## Ru₂CoCuAl₄ [P4mm, no. 99], (110)-oriented surface, 4.2 Å thick
DFT-PBEsol results
remark: doubtful
net magnetic moment μ: 0.11 μ_B/atom

## FePt₄Ni₄ [I4/mmm, no. 139], (110)-oriented surface, 11.1 Å thick
DFT-PBEsol results
net magnetic moment μ: 0.79 μ_B/atom

## Ta2Co6B [Fm-3m], (111) surface, 8.5 Å film
DFT-PBEsol results
net magnetic moment μ: 0.19 μ_B/atom

## TiVO₄, thin film exposing the (110) face, ~14 Å thick ({112} of the parent tetragonal lattice), outermost O replaced by Se
DFT-HSE06 results
net magnetic moment μ: 0.17 μ_B/atom